According to r²SCAN, antiperovskite Ti$_3$InC has a cell volume per atom of 15.2 A^3/atom.
At the r2SCAN+U level, triclinic Li$_3$V$_5$O$_{10}$ [P1] shows a cell volume per atom of 9.9 A^3/atom.